Calculated properties

rVV10 predicts that NaLa2O3H (Immm, #71) has a mean electron mass of 0.83 electron masses. PET-OMat-S (machine-learned potential) predicts that Cu2Sn3Pb (Pn-3m, #224) has an energy of formation of 0.04 eV per atom. PBEsol predicts that Fe4CoAl5 (P4/mmm) has an energy of formation of -0.42 eV per atom. AM05 predicts that CrC (chromium monocarbide) (Fm-3m, #225) (-3% biaxial strain in the (001) plane, other dimensions held) has a net moment of 0.00 μB per atom.